Simulation summary

SiH3SiH2 adsorbed on Ru/Si-terminated CsCl-type RuSi(110) precovered with 7.2 Cl per nm², slab cell with a surface area of 0.97 nm²
functional: rev-vdW-DF2
remark: the surface itself rearranges; an adsorbate has partly split
shortest bond from adsorbate Si to surface Ru: 2.41 Å
shortest bond from adsorbate Si to surface Si: 2.62 Å
shortest bond from adsorbate H to surface Ru: 1.73 Å
longest Si-H bond length within the adsorbate: 1.65 Å
Si-Si bond length within the adsorbate: 2.81 Å